DFT results

compound	case	theory	remark	result
BC/TaSi$_{2}$(10$\bar{1}$2) (Si-terminated)	-	RPBE//rev-vdW-DF2	the same calculation in rev-vdW-DF2 missed its lab check	energy of formation from BH$_{3}$(g), CH$_{4}$(g) and H$_{2}$(g) 0.91 eV
V_O defect in the interface region of a-Al$_{2}$O$_{3}$ on a-SiO$_{2}$	depth 4.4 Å from interface 1 into amorphous Al$_{2}$O$_{3}$, site bonded to 3 Al, E$_{F}$ at VBM(a-Al$_{2}$O$_{3}$), relative to gas-phase O$_{2}$ molecules	HSE06	one site in one model; not converged with the cell's size; a lower structure may be missing; not checked against measurements	E$_{f}$ (q = +2) -1.28 eV
Ru(CH3NC(CH3)NCH2)(Me-amd)(CO)2 adsorbed on Al-terminated RuAl(100)	Me-amd: N,N'-dimethylacetamidinate	RPBE//rev-vdW-DF2	the same calculation in rev-vdW-DF2 missed its lab check; some starts fell apart, so it may be short-lived	energy of formation from Ru(s), CH$_{4}$(g), NH$_{3}$(g), H$_{2}$O(g) and H$_{2}$(g) 13.79 eV
Rh(211) with adsorbed CCHCHCCO	-	RPBE//rev-vdW-DF2	the same calculation in rev-vdW-DF2 missed its lab check	energy of formation from CH$_{4}$(g), H$_{2}$O(g) and H$_{2}$(g) 7.28 eV
an O vacancy near the interface of SiO2 on Si3N4	5.2 Å into the amorphous SiO2 from interface 2, at a site bonded to 2 Si, Fermi level at the VBM of amorphous Si3N4, against O2 molecules	HSE06	one site in one model; not converged with the cell's size; not checked against measurements	E$_{f}$ (q = +2) 4.36 eV
TiCp2 adsorbed on Al-terminated Al3Ti(110)	-	r²SCAN+rVV10//rev-vdW-DF2	the same calculation in rev-vdW-DF2 missed its lab check; a bond is so stretched that an adsorbate may be little more than its pieces; some starts fell apart, so it may be short-lived	ΔE$_{f}$ (vs. Ti(s), CH$_{4}$(g), H$_{2}$(g)) 10.84 eV
CH$_{3}$CHNHCH$_{3}$ on Ni/Si-terminated NiSi(111)	-	optB88-vdW//rev-vdW-DF2	the same calculation in rev-vdW-DF2 missed its lab check	energy of formation from CH$_{4}$(g), NH$_{3}$(g) and H$_{2}$(g) 1.09 eV
Al(CH3CH(CH2)CH3)2Cp adsorbed on Al-terminated γ-TiAl(110)	-	RPBE//rev-vdW-DF2	the same calculation in rev-vdW-DF2 missed its lab check; some starts fell apart, so it may be short-lived	formation energy E$_{f}$ with respect to Al(CH$_{3}$CH(CH$_{2}$)CH$_{3}$)2Cp(g) 0.84 eV; ΔE$_{f}$ (vs. Al(s), CH$_{4}$(g), H$_{2}$(g)) 13.70 eV
substitutional chlorine impurity (Cl_O) in an amorphous oxide of In and Ga in the atomic ratio 1:2	site-averaged, E$_{F}$ at the CBM, relative to ½Cl$_{2}$ and ½O$_{2}$	HSE06 (relaxed in HSE06)	a learned potential made the glass; not checked against measurements; some of its traps are shallow in r2SCAN, and may ionise in a larger cell	E$_{f}$ (q = -1) 3.26 eV
an O vacancy near the interface of amorphous HfO2 on amorphous In3GaZn2O8	4.4 Å into the amorphous HfO2 from interface 1, at a site bonded to 3 Hf, Fermi level at the VBM of amorphous In3GaZn2O8, against O2 molecules	HSE06	one site in one model; the defect moves or rebonds away from this site; not converged with the cell's size; a lower structure may be missing; not checked against measurements	E$_{f}$ (q = +2) -1.95 eV
fluorine substituting for oxygen in amorphous indium gallium zinc oxide (In:Ga:Zn = 5:1:6)	O site originally coordinated by Ga (1.84 Å) and two In (2.06, 2.16 Å), E$_{F}$ at the CBM, referenced to ½F$_{2}$ and ½O$_{2}$	r2SCAN	a learned potential made the glass; not checked against measurements; one site in one model; in a larger cell the conduction band may take its electrons; includes a lasting rearrangement of the glass	E$_{f}$ (q = -1) 0.76 eV
O interstitial in amorphous In-Zn-O (In:Zn = 2:1)	average over sites, Fermi energy at the conduction band bottom, with respect to ½O$_{2}$	HSE06	a learned potential made the glass; not checked against measurements, and a related check on crystals missed	E$_{f}$ (q = 0) 0.77 eV; E$_{f}$ (q = -2) -0.32 eV
AlH(dmap) adsorbed on Al/Ni-terminated NiAl(110)	dmap: 1-dimethylamino-2-propoxide	r²SCAN+rVV10//rev-vdW-DF2	the same calculation in rev-vdW-DF2 missed its lab check	energy of formation from Al(s), CH$_{4}$(g), H$_{2}$O(g), NH$_{3}$(g) and H$_{2}$(g) 1.95 eV
Mo(110) with adsorbed CH$_{2}$CH(O)CHCH	-	rev-vdW-DF2	this method missed its lab check	energy of formation from CH$_{4}$(g), H$_{2}$O(g) and H$_{2}$(g) 2.03 eV
SiH2Cl adsorbed on Si-terminated CoSi2(111) precovered with 16.1 Si per nm²	1.12 nm² cell	rev-vdW-DF2	this method missed its lab check on clean surfaces	energy of formation from SiH$_{4}$(g), HCl(g) and H$_{2}$(g) -1.49 eV; change in adsorption energy relative to the clean surface (positive = weaker binding) 0.25 eV
W(110) with adsorbed W(CO)$_{2}$	-	r²SCAN+rVV10//rev-vdW-DF2	the same calculation in rev-vdW-DF2 missed its lab check	reaction energy to form it from solid tungsten and gaseous CH$_{4}$, H$_{2}$O and H$_{2}$ 2.02 eV